formula & space group & system & method & remark & result \\
\hline
Th3N4 & #166 & - & r2SCAN+rVV10 & - & maximum acousto-optical figure of merit n⁶p²/(ρv³) for longitudinal sound waves 11.21 10⁻¹⁵ s³/kg; maximum n⁷p²/(ρv) for Brillouin scattering 175 10⁻⁹ m² s/kg; pressure coefficient of the mean refractive index 3.85 10⁻³ per GPa; largest stress-optical coefficient 11.34 per TPa \\
AgMg2InS4 & #8 & - & r2SCAN & - & lattice thermal conductivity along the most conductive direction at 300 K (BTE, r2SCAN) 2.55 W/(m K); lattice contribution to the thermal conductivity at 300 K (directional average, single isotope per element, r2SCAN + BTE) 1.83 W/(m K); four-phonon contribution to the total scattering rate of heat-carrying phonons at 300 K (BTE, r2SCAN) 27.6 %; thermal-conductivity-weighted median phonon mean free path at 300 K from r2SCAN BTE calculations 6.7 nm; lattice contribution to the thermal conductivity along a at 300 K (Boltzmann transport, r2SCAN functional) 1.27 W/(m K); lattice thermal cond. κ_latt ∥ b (T = 300 K, r2SCAN, Boltzmann eq.) 2.55 W/(m K) \\
Cd2Ni3O8 & C2/m & - & r2SCAN+U & - & E_form -1.0 eV/atom \\
HgGeN2 & #33 & - & derived from AMSET without the carriers' screening of phonons (r2SCAN's bands fitted to HSE06's, with spin-orbit coupling), and from the phonons' Boltzmann equation (r2SCAN) & - & figure of merit zT at 900 K and optimal electron doping, with κ_l scaled from its 300 K value 0.2833 \\
Sc5MgIn3 & #193 & - & r2SCAN & - & E_form -0.5 eV/atom \\
LaAsP4 & #11 & - & r2SCAN & - & bulk modulus 59 GPa \\
SiTe2 & I-42d & (112) surface & r2SCAN+rVV10 & - & γ_surf 0.5 J m⁻² \\
Mg2GeSiN4 & #31 & - & an optimally tuned hybrid (PBE-based, with a spin-orbit correction) & - & computed direct–fundamental bandgap difference (optimally tuned hybrid functional) 0.00 eV \\
CuCrTiSe4 & Imma & - & Meep, on r2SCAN & - & polarization extinction ratio (PER) of the wire grid at 365 nm 25.7 dB; WGP transmittance at 365 nm 66 % \\
stannite-type Cu2ZnSiTe4 & - & - & r2SCAN & - & r2SCAN-calculated ε_inf 11.20 \\
Mn5O8 & C2/m & - & Boltzmann equation in r2SCAN+U & without scattering by spins & lattice thermal conductivity anisotropy κ_max/κ_min at 300 K (r2SCAN+U, BTE) 1.71; lattice thermal conductivity along the least conductive direction at 300 K (BTE, r2SCAN+U) 9.61 W/(m K); directionally averaged κ_L at 300 K (BTE, r2SCAN+U) 13.74 W/(m K); mean phonon thermal conductivity κ_ph at 300 K and 20 nm grain size calculated using r2SCAN with a Hubbard U correction 4.85 W/(m K) \\
LiNi4O5 & I4/m & - & r2SCAN & - & ρ_calc 6.13 g/cm^3; E_compound − E_competing phases 29 meV/atom; cohesive energy 4.74 eV/atom; D(E_F) 0.29 per eV per atom \\
LiBeSb & P63mc & - & HSE06 & - & computed minimum direct energy gap 1.72 eV; ρ_calc 4.57 g/cm^3; E_compound − E_competing phases 18 meV/atom \\
Nd3Ga3Al2SnO14 & P321 & (11-21) surface & r2SCAN & - & γ_surf 1.2 J m⁻² \\
MgTiN2 & #166 & - & r2SCANh & - & magnetic moment per atom 0.0 μB/atom \\
Zr2SeS2 & #12 & - & PBEsol & - & E_form -1.6 eV/atom \\
CdGaSbS & #29 & - & r2SCANh & - & average volume per atom 27 Å³/atom \\
Sc5O2 & #15 & - & r2SCAN & - & E_form -1.8 eV/atom \\
Sc2Zr3N4 & P-3m1 & wavelength: 633, thickness: 10 & PBEsol & - & b* 18; chroma 20; flat-surface absorptance averaged over the solar spectrum 46 %; visible light transmittance of a film 10 nm thick 55 %; energy width of the hyperbolic regime 0.00 eV; difference in %R between polarizations (λ = 633 nm) 22 points \\
pyrite-type MgO2 & - & - & r2SCAN & without LO-TO splitting & ω_max(Γ) 909 cm-1 \\
Ca2YSe3 & #164 & - & r2SCAN+rVV10 & - & difference in %R between polarizations (λ = 633 nm) 16 points \\
Sc3Te2S2 & #12 & - & r2SCAN & - & E_form -1.8 eV/atom \\
Cs2MnSnTe4 & Fddd & - & PBEsol+U, on the structure from r2SCAN+rVV10 & - & high-frequency relative permittivity 6.75 \\
Cd2SnSiAs4 & #82 & - & AMSET without the carriers' screening of phonons (r2SCAN's bands fitted to HSE06's, with spin-orbit coupling) & - & Fröhlich scattering fraction for holes in the impurity-free crystal at 600 K 90 %; ratio of the maximum p-type power factor along the best axis to the worst-axis power factor at the same carrier concentration (AMSET, 600 K) 1.1; AMSET best-axis power factor S²σ at optimal hole doping at 600 K 36.3 μW/(cm K²); hole conductivity σ_p from AMSET (10¹⁹ holes/cm³, 600 K) 84 S/cm; AMSET carrier mobility at a p-type doping level of 10¹⁹ cm⁻³ and T = 600 K 52 cm2/V·s \\
Ag2B2Te3Se & #5 & - & r2SCAN & - & E_form 0.1 eV/atom \\
FeTaO4 & #13 & - & r2SCAN & - & shear modulus 87 GPa; Young's modulus (Y) 229 GPa \\
ordered Mg0.75Cd0.25Te & #215 & - & r2SCAN+rVV10 & - & ρ_calc 4.29 g/cm^3; E_compound − E_competing phases 2 meV/atom; cohesive energy 3.00 eV/atom \\
CdSeO3 & #62 & (001) surface plane & r2SCAN+rVV10 & - & ionisation energy 6.9 eV \\
K2NiF4-type Ba2ZrO4 & - & - & r2SCAN, without spin-orbit coupling, averaged at 300 K, over all directions & - & direction-averaged hole mass 1.98 m0 \\
ordered Hg0.25Cd0.75O & #31 & - & r2SCAN & - & shear modulus 12 GPa; Young's modulus (Y) 33 GPa \\
CuZn2InSe4 & #121 & - & a photodiode's simulation (drift-diffusion, with HSE06's gap and carriers and r2SCAN's spectrum) & for evenly absorbed light, since the calculation absorbs none & PD bandwidth 4.99 GHz; photocurrent density at saturation 788.8 A/cm² \\
Sc2GaP & #63 & temperature: 300, mass of: Ga, mass: 38.0 & Boltzmann equation in the hybrid HSE06, with Ga's mass set to 38 & without scattering by electrons; metallic, and in good metals electrons carry most of the heat; the lattice part leaves out scattering by electrons, so may be too high & average lattice thermal conductivity at 300 K from the Boltzmann transport equation (HSE06, mass of one element changed) 14.12 W/(m K); largest eigenvalue of the κ_l tensor at 300 K (Peierls–Boltzmann equation, HSE06, mass of one species rescaled) 19.45 W/(m K); phonon thermal conductivity κ_ph in the lowest-κ direction at 300 K, from the Boltzmann equation with the HSE06 hybrid functional and a modified mass for one element 6.69 W/(m K); κ_L,max/κ_L,min at 300 K (HSE06 phonon BTE, mass of one element altered) 2.91; directionally averaged lattice thermal conductivity of the isotopically pure crystal at 300 K from the Boltzmann transport equation using HSE06, with an altered atomic mass for one element 14.21 W/(m K); κ_L along a at 300 K (HSE06 BTE, one element's mass changed) 16.21 W/(m K) \\